{"formula": "ordered Hf0.25Ti0.75N", "sg": "Pm-3m", "xc": "DFT-r2SCAN", "free-carrier plasma energy without interband screening [eV]": 7.64, "lowest plasmon energy [eV]": 2.77, "width of the transparent region above the plasmon frequency [eV]": 0.00, "plasmonic quality factor −ε_1/ε_2 at 633 nm": 4.4, "solar absorptance of an opaque sample [%]": 22, "T_lum (film thickness 10 nm) [%]": 73}
{"formula": "Sb5Y3Zr", "sg": "P63/mcm", "xc": "r²SCAN+rVV10", "free-carrier plasma energy without interband screening [eV]": 3.24, "lowest principal unscreened plasma frequency [eV]": 1.98, "lowest plasmon energy [eV]": 15.59, "solar absorptance of an opaque sample [%]": 47, "T_lum (film thickness 10 nm) [%]": 20, "hyperbolic bandwidth [eV]": 0.00}
{"formula": "Ag4GaZn7", "sg": "P-3m1", "xc": "DFT-r2SCAN", "free-carrier plasma energy without interband screening [eV]": 7.81, "lowest principal unscreened plasma frequency [eV]": 7.60, "lowest plasmon energy [eV]": 10.23, "plasmonic quality factor −ε_1/ε_2 at 633 nm": 1.6, "solar absorptance of an opaque sample [%]": 15, "T_lum (film thickness 10 nm) [%]": 19}
{"formula": "La2P4Zn", "sg": "P-4m2", "xc": "DFT-r2SCAN", "free-carrier plasma energy without interband screening [eV]": 4.69, "lowest principal unscreened plasma frequency [eV]": 0.57, "lowest plasmon energy [eV]": 15.05, "solar absorptance of an opaque sample [%]": 51, "T_lum (film thickness 10 nm) [%]": 50, "hyperbolic bandwidth [eV]": 1.28}
{"formula": "CaNi5Si2", "sg": "Immm", "xc": "DFT-r2SCAN", "free-carrier plasma energy without interband screening [eV]": 3.87, "lowest principal unscreened plasma frequency [eV]": 2.95, "lowest plasmon energy [eV]": 17.62, "plasmonic quality factor −ε_1/ε_2 at 633 nm": 0.46, "solar absorptance of an opaque sample [%]": 37, "T_lum (film thickness 10 nm) [%]": 29}
{"formula": "Ir8ScY3", "sg": "R3m", "xc": "DFT-r2SCAN", "free-carrier plasma energy without interband screening [eV]": 2.62, "lowest plasmon energy [eV]": 14.96, "plasmonic quality factor −ε_1/ε_2 at 633 nm": 0.12, "solar absorptance of an opaque sample [%]": 33, "T_lum (film thickness 10 nm) [%]": 11, "hyperbolic bandwidth [eV]": 0.00}
{"formula": "gadolinium disilicide (GdSi2)", "sg": "I41/amd", "xc": "DFT-r2SCAN", "free-carrier plasma energy without interband screening [eV]": 4.73, "lowest principal unscreened plasma frequency [eV]": 4.33, "lowest plasmon energy [eV]": 15.99, "plasmonic quality factor −ε_1/ε_2 at 633 nm": 0.51, "solar absorptance of an opaque sample [%]": 34, "T_lum (film thickness 10 nm) [%]": 27}
{"formula": "Ag4Ba5Mg4", "sg": "I4/m", "xc": "DFT-r2SCAN", "free-carrier plasma energy without interband screening [eV]": 2.71, "lowest principal unscreened plasma frequency [eV]": 2.26, "lowest plasmon energy [eV]": 7.89, "plasmonic quality factor −ε_1/ε_2 at 633 nm": 0.67, "solar absorptance of an opaque sample [%]": 34, "T_lum (film thickness 10 nm) [%]": 36}
{"formula": "RbS2Yb", "sg": "R-3m", "xc": "r²SCAN+rVV10", "free-carrier plasma energy without interband screening [eV]": 0.66, "lowest plasmon energy [eV]": 11.91, "solar absorptance of an opaque sample [%]": 84, "T_lum (film thickness 10 nm) [%]": 91, "mean interband ε″ (800–2500 nm)": 2.2}
{"formula": "NiCu5In2", "sg": "P4/mmm", "xc": "DFT-r2SCAN", "free-carrier plasma energy without interband screening [eV]": 7.68, "lowest principal unscreened plasma frequency [eV]": 7.27, "lowest plasmon energy [eV]": 12.46, "plasmonic quality factor −ε_1/ε_2 at 633 nm": 1.2, "solar absorptance of an opaque sample [%]": 26, "T_lum (film thickness 10 nm) [%]": 36}
{"formula": "Al2AuSr", "sg": "Cmcm", "xc": "DFT-r2SCAN", "free-carrier plasma energy without interband screening [eV]": 3.56, "lowest principal unscreened plasma frequency [eV]": 2.55, "lowest plasmon energy [eV]": 12.93, "plasmonic quality factor −ε_1/ε_2 at 633 nm": 0.42, "solar absorptance of an opaque sample [%]": 38, "T_lum (film thickness 10 nm) [%]": 33}
{"formula": "Au4Ba2InSn3", "sg": "P-4m2", "xc": "DFT-r2SCAN", "free-carrier plasma energy without interband screening [eV]": 4.91, "lowest principal unscreened plasma frequency [eV]": 4.16, "lowest plasmon energy [eV]": 10.85, "plasmonic quality factor −ε_1/ε_2 at 633 nm": 0.35, "solar absorptance of an opaque sample [%]": 39, "T_lum (film thickness 10 nm) [%]": 32}